Computed values

With r2SCAN meta-GGA, we obtain for Mn substituting for W in WMo5Al2 (P-4m2) (1 in 4) a density of states within about 0.4 eV of the Fermi level of 0.458 states/eV per atom.
Calculations on Fe substituting for Pd in Sc2Pd2Ag (P4/mbm) (1 in 12) with rMS-RPBEl yield a density of states within about 0.4 eV of the Fermi level of 0.641 states/eV per atom.
Calculations on a neutral titanium monovacancy (14-fold site) in Ti3IrO (I4/mcm, #140) (30-atom simulation cell) with HSE06 hybrid DFT yield a density of states within about 0.4 eV of the Fermi level of 0.425 states/eV per atom.
With GGA-PBEsol, we obtain for a substitutional iron impurity at the platinum site (site 5 of 5) in Pt5Se9Te (P1, #1) (1 out of 10) a density of states within about 0.4 eV of the Fermi level of 0.353 states/eV per atom, a net spin moment of the cell of 0.000 μB and a largest spin moment on one atom of 0.000 μB.
With r2SCAN meta-GGA, we obtain for a substitutional copper impurity at the palladium site (site 1 of 4) in Pd9Al2Bi (P4/mmm, #123) (1 out of 36) a density of states within about 0.4 eV of the Fermi level of 0.521 states/eV per atom.
With HSE06 hybrid DFT, we obtain for a substitutional niobium impurity at the tantalum site in TaTcIrAl (F-43m, #216) (12.5% Nb doping) a density of states within about 0.4 eV of the Fermi level of 0.016 states/eV per atom.
With v2-sregTM, we obtain for neutral aluminum on the magnesium site in MgGa2Al2 (I4/mmm, #139) (45-atom simulation cell) (remark: doubtful) a density of states within about 0.4 eV of the Fermi level of 0.293 states/eV per atom.
With r2SCAN meta-GGA, we obtain for a neutral sulfur monovacancy in NpS (Pm-3m, #221) (32-atom simulation cell) a density of states within about 0.4 eV of the Fermi level of 1.009 states/eV per atom, a spin polarisation near the Fermi level of 76.22 %, a net spin moment of the cell of 75.71 μB and a largest spin moment on one atom of 4.400 μB.
Calculations on Y5Ge3O (P63/mcm) with WC yield a density of states within about 0.4 eV of the Fermi level of 0.410 states/eV per atom.
With HISS, we obtain for a substitutional phosphorus impurity at the nitrogen site in Sr2N2I (C2/c, #15) (1 out of 12) (remark: doubtful: the cells may differ in a second way, such as a distortion that only some of them made, so their differences needn't come from the stated change) a density of states within about 0.4 eV of the Fermi level of 0.057 states/eV per atom.
Calculations on a neutral rhodium monovacancy in TaIrRh (P63/mmc, #194) (36-atom simulation cell) with HSE06 hybrid DFT yield a density of states within about 0.4 eV of the Fermi level of 0.448 states/eV per atom.
Calculations on a neutral copper monovacancy (site 1 of 2) in Ti2RhPtCu2Al2 (P-4m2, #115) (32-atom simulation cell) with r2SCAN meta-GGA yield a density of states within about 0.4 eV of the Fermi level of 0.566 states/eV per atom.
With r2SCAN meta-GGA, we obtain for Sc6Sb5Se (C2/m, #12) a density of states within about 0.4 eV of the Fermi level of 0.262 states/eV per atom.
Calculations on a neutral hydrogen interstitial in Sc3Ru3Ge2Si (P-62m, #189) (27-atom simulation cell) with MVS yield a density of states within about 0.4 eV of the Fermi level of 0.311 states/eV per atom.
Calculations on a substitutional titanium impurity at the tantalum site (6-fold site) in Ta4AlC3 MAX phase (12.5% Ti doping) with HISS yield a density of states within about 0.4 eV of the Fermi level of 0.203 states/eV per atom.
With HSE06+D3(BJ), we obtain for Hf4ZrSe5Te5 (P3m1) a density of states within about 0.4 eV of the Fermi level of 0.149 states/eV per atom.
With r2SCAN+rVV10, we obtain for neutral nickel on the titanium site in Sc2TiNi9 (P4/mmm, #123) (48-atom simulation cell) a density of states within about 0.4 eV of the Fermi level of 0.668 states/eV per atom, a spin polarisation near the Fermi level of -53.79 %, a net spin moment of the cell of 7.456 μB and a largest spin moment on one atom of 0.983 μB.
With GGA-PBEsol, we obtain for Nb2Ti3C5 (R-3m) a density of states within about 0.4 eV of the Fermi level of 0.295 states/eV per atom.
Calculations on a substitutional bismuth impurity at the nickel site in B2 NiMn (Pm-3m, #221) (25% Bi doping) with GGA-PBEsol (remark: doubtful) yield a density of states within about 0.4 eV of the Fermi level of 0.994 states/eV per atom, a spin polarisation near the Fermi level of -12.31 %, a net spin moment of the cell of 7.909 μB and a largest spin moment on one atom of 3.181 μB.
With r2SCAN+SOC, we obtain for WAlO4 (Cmmm) a density of states within about 0.4 eV of the Fermi level of 0.173 states/eV per atom.
With HSEsol, we obtain for La2Ni4SbAs3 (P-4m2, #115) a density of states within about 0.4 eV of the Fermi level of 0.381 states/eV per atom.
Calculations on Ge substituting for Bi in Ti6ZnBi (Pm-3) (1 in 4) with OFR2 yield a density of states within about 0.4 eV of the Fermi level of 1.340 states/eV per atom.
Calculations on a substitutional germanium impurity at the aluminum site (5-fold site) in CaPt4Al6 (P-6m2, #187) (1 out of 18) with optB88-vdW yield a density of states within about 0.4 eV of the Fermi level of 0.358 states/eV per atom.
Calculations on a neutral Au vacancy in PdAu2Ag5 (Pbam) (32-atom cell) with HSE06 hybrid DFT yield a density of states within about 0.4 eV of the Fermi level of 0.237 states/eV per atom.
Calculations on a neutral O vacancy (next to 2 Ta) in K3Ta2PbO9 (P-3m1) (30-atom cell) with r2SCAN meta-GGA yield a density of states within about 0.4 eV of the Fermi level of 0.000 states/eV per atom.
With r2SCAN meta-GGA, we obtain for a substitutional calcium impurity at the barium site in BaYIn2 (P4/mmm, #123) (1 out of 8) a density of states within about 0.4 eV of the Fermi level of 0.604 states/eV per atom.
Calculations on a substitutional tungsten impurity at the molybdenum site in MoMn2Ga (P4/mmm, #123) (12.5% W doping) with BEEF-vdW yield a density of states within about 0.4 eV of the Fermi level of 0.947 states/eV per atom, a spin polarisation near the Fermi level of -31.25 % and a largest spin moment on one atom of 0.864 μB.
Calculations on a neutral Ga vacancy in RuGa2Al6 (P31m) (27-atom cell) with TPSS yield a density of states within about 0.4 eV of the Fermi level of 0.354 states/eV per atom.
With HSE06 hybrid DFT, we obtain for a substitutional barium impurity at the calcium site in CaSi2 (I41/amd, #141) (1 out of 10) a density of states within about 0.4 eV of the Fermi level of 0.241 states/eV per atom.
With GGA-PBEsol, we obtain for a neutral tantalum monovacancy (14-fold site) in Ta4Cr3 (P6/mmm, #191) (28-atom simulation cell) a density of states within about 0.4 eV of the Fermi level of 0.886 states/eV per atom.
Calculations on a neutral niobium monovacancy (site 3 of 3) in ZrNb3C3 (R3m, #160) (28-atom simulation cell) with HSE06 hybrid DFT yield a density of states within about 0.4 eV of the Fermi level of 0.410 states/eV per atom.
With GGA-PBEsol, we obtain for Hf3Ta4TiSi4 (Amm2, #38) a density of states within about 0.4 eV of the Fermi level of 0.537 states/eV per atom, a shear modulus (Hill average) of 125.2 GPa, a Young's modulus (Hill average) of 306.0 GPa, a highest zone-centre vibration of the computed cell of 414.1 cm⁻¹, an energy of mixing from TaTiSi and HfTaSi in the P4/mbm structure of 5.186 meV/atom and a Poisson's ratio (Hill average) of 0.222.